First-principles data

1. formation of IrCl(CO)2 and BCl2OC(CH3)(CHC(CH3)(O)) from Ir(acac)(CO)2 and BCl3 via gas-phase ligand exchange, acac: acetylacetonate: ωB97M-V//ωB97X-D3(BJ) (remark: not checked against measurements) enthalpy change at 298 K from the separated reactants to the singlet activated complex of step 2 of 2 -21.7 kJ mol⁻¹
2. formation of IrCl(CO)2 and SiCl3OC(CH3)(CHC(CH3)(O)) from Ir(acac)(CO)2 and SiCl4 via gas-phase ligand exchange, acac: acetylacetonate: PW6B95-D3(BJ)//ωB97X-D3(BJ) (remark: not checked against measurements) enthalpy change at 298 K from the separated reactants to the singlet activated complex of step 2 of 2 38.8 kJ mol⁻¹
3. the gas-phase addition Ta((CH3)3CN)(N(CH3)2)3 + BH3 → TaH(BH2NC(CH3)3)(N(CH3)2)3: r2SCAN-D4//ωB97X-D3(BJ) (remark: not checked against measurements; part of the path wasn't followed, so the barrier may be higher) enthalpy change at 298 K from the separated reactants to the singlet activated complex of step 2 of 2 -108.7 kJ mol⁻¹
4. reaction of PtCl2(CO)2 with Si2H6 to form Pt(SiH3)Cl(CO)2 and SiH3Cl in the gas phase: PW6B95-D3(BJ)//ωB97X-D3(BJ) (remark: not checked against measurements; a run didn't converge; a far lower saddle may exist) enthalpy change at 298 K from the separated reactants to the singlet activated complex of step 1 of 2 104.9 kJ mol⁻¹
5. the gas-phase silylation IrCl3 + SiH4 → Ir(SiH3)Cl2 + HCl: PW6B95-D3(BJ)//ωB97X-D3(BJ) (remark: not checked against measurements; strong spin-orbit coupling is left out) enthalpy of the activated complex at 298 K relative to the separated-reactant asymptote (triplet route, elementary step 2 of 2) -45.2 kJ mol⁻¹
6. the gas-phase ligand exchange Ni(CH2CHCH2)Cp + AlCl3 → Ni(CH2CHCH2)Cl + AlCpCl2: ωB97M-V//ωB97X-D3(BJ) (remark: not checked against measurements) enthalpy change at 298 K from the separated reactants to the singlet activated complex of step 1 of 2 -36.2 kJ mol⁻¹
7. gas-phase oxidative addition Ru(cod)(CO)2 + H2 → RuH2(cod)(CO)2, cod: 1,5-cyclooctadiene: ωB97M-V//ωB97X-D3(BJ) (remark: this method missed its lab check on activation energies) enthalpy change at 298 K from the separated reactants to the singlet activated complex of step 2 of 2 -67.7 kJ mol⁻¹
8. reaction IrF6(g) + SiH3N(CH3)2(g) → Ir(N(CH3)2)F5(g) + SiH3F(g) (ligand exchange): ωB97M-V//ωB97X-D3(BJ) (remark: not checked against measurements; part of the path wasn't followed, so the barrier may be higher; strong spin-orbit coupling is left out) transition-state enthalpy at 298 K (relative to the separated reactants, doublet path) -27.3 kJ/mol
9. vapor-phase NH3 addition to MoO2I2 producing Mo(NH2O)(OH)I2: ωB97M-V//ωB97X-D3(BJ) (remark: not checked against measurements; part of the path wasn't followed, so the barrier may be higher) enthalpy of the activated complex at 298 K relative to the separated-reactant asymptote (triplet route, elementary step 2 of 2) 263.6 kJ mol⁻¹
10. the gas-phase reaction CoCp(CO)2 + Si(CH3)(OSiH3)3 → Co(CH3)(CO)2 + Si(OSiH3)3(cyclo[CHCHCHCHCH]), second reactant: a molecular model of a methyl; surface modeled: a low-k organosilicate: PBE0-D3(BJ)//ωB97X-D3(BJ) (remark: not checked against measurements) enthalpy change at 298 K from the separated reactants to the singlet activated complex of step 1 of 2 208.1 kJ mol⁻¹
11. reaction of IrCl(CO)3 with SiH4 to form Ir(SiH3)(CO)3 and HCl in the gas phase: r2SCAN-D4//ωB97X-D3(BJ) (remark: not checked against measurements) enthalpy change at 298 K from the separated reactants to the singlet activated complex of step 2 of 2 47.9 kJ mol⁻¹
12. gas-phase ligand exchange WH2Cp2 + AlCl3 → WH2CpCl + AlCpCl2: ωB97M-V//ωB97X-D3(BJ) (remark: not checked against measurements; DFT didn't confirm the whole path) enthalpy change at 298 K from the separated reactants to the singlet activated complex of step 1 of 2 47.8 kJ mol⁻¹
13. vapor-phase BH3 addition to MoO2Cl2 producing MoH(O)(BH2O)Cl2: r2SCAN-D4//ωB97X-D3(BJ) (remark: not checked against measurements) enthalpy change at 298 K from the separated reactants to the singlet activated complex of step 2 of 2 -57.1 kJ mol⁻¹
14. gas-phase protolysis Pt(MeCp)(CH3)3 + HCl → Pt(MeCp)(CH3)2Cl + CH4: PW6B95-D3(BJ)//ωB97X-D3(BJ) (remark: the same calculation in ωB97M-V missed its lab check on activation energies; a run didn't converge) enthalpy change at 298 K from the separated reactants to the singlet activated complex of step 1 of 2 101.3 kJ mol⁻¹
15. ligand-exchange pathway from TaCl5 + Al(C2H5)3 to Ta(C2H5)Cl4 + Al(C2H5)2Cl in the gas phase: PW6B95-D3(BJ)//ωB97X-D3(BJ) (remark: not checked against measurements) enthalpy change at 298 K from the separated reactants to the singlet activated complex of step 2 of 2 -77.1 kJ mol⁻¹
16. formation of RhH(SiH3)Cl(CO)2 from RhCl(CO)2 and SiH4 by gas-phase oxidative addition: ωB97M-V//ωB97X-D3(BJ) (remark: this method missed its lab check on activation energies; a lower saddle may exist) enthalpy change at 298 K from the separated reactants to the singlet activated complex of step 2 of 2 -69.6 kJ mol⁻¹
17. formation of NiH(SiH3)(PF3)3 from Ni(PF3)3 and SiH4 by gas-phase oxidative addition: PBE0-D3(BJ)//ωB97X-D3(BJ) (remark: the same calculation in ωB97M-V missed its lab check on activation energies; part of the path wasn't followed, so the barrier may be higher) transition-state enthalpy at 298 K (relative to the separated reactants, triplet path) 157.5 kJ/mol
18. gas-phase oxygen transfer Ru(C2H5)Cp(CO) + N2O → RuO(C2H5)Cp(CO) + N2: r2SCAN-D4//ωB97X-D3(BJ) (remark: the same calculation in ωB97M-V missed its lab check on activation energies; one step's saddle wasn't found in DFT) enthalpy of the activated complex at 298 K relative to the separated-reactant asymptote (triplet route, elementary step 1 of 2) 132.3 kJ mol⁻¹
19. bimolecular gas-phase insertion step SiCl2 + TiBr4 → Ti(SiBrCl2)Br3: r2SCAN-D4//ωB97X-D3(BJ) (remark: the same calculation in ωB97M-V missed its lab check on activation energies; part of the path wasn't followed, so the barrier may be higher) Δ‡H at 298 K referenced to the separated reactants (singlet reaction path) 16.3 kJ mol⁻¹
20. gas-phase ligand exchange WH2Cp2 + Zn(C2H5)2 → WH(C2H5)Cp2 + ZnH(C2H5): PW6B95-D3(BJ)//ωB97X-D3(BJ) (remark: not checked against measurements; part of the path wasn't followed, so the barrier may be higher) Δ‡H at 298 K referenced to the separated reactants (singlet reaction path) 116.2 kJ mol⁻¹
21. the gas-phase ligand exchange Ir(acac)(CO)2 + BH3 → IrH(CO)2 + BH2OC(CH3)(CHC(CH3)(O)), acac: acetylacetonate: PW6B95-D3(BJ)//ωB97X-D3(BJ) (remark: not checked against measurements) enthalpy change at 298 K from the separated reactants to the singlet activated complex of step 1 of 2 -22.5 kJ mol⁻¹
22. gas-phase reaction Ru(C2H5)Cp(CO)2 + B(OH)(OSiH3)2 → Ru(OB(OSiH3)2)Cp(CO)2 + C2H6, second reactant: a molecular model of boron's hydroxyl; surface modeled: silica: PW6B95-D3(BJ)//ωB97X-D3(BJ) (remark: not checked against measurements) enthalpy change at 298 K from the separated reactants to the singlet activated complex of step 2 of 2 139.6 kJ mol⁻¹
23. ligand-exchange pathway from BCl3 + BH3 to BHCl2 + BH2Cl in the gas phase: CCSD(T)//ωB97X-D3(BJ) (remark: not checked against measurements) enthalpy change at 298 K from the separated reactants to the singlet activated complex of step 1 of 2 -2.8 kJ mol⁻¹
24. the gas-phase oxidative addition RhCl(CO)2 + H2 → RhH2Cl(CO)2: PW6B95-D3(BJ)//ωB97X-D3(BJ) (remark: the same calculation in ωB97M-V missed its lab check on activation energies) enthalpy change at 298 K from the separated reactants to the singlet activated complex of step 2 of 2 -22.5 kJ mol⁻¹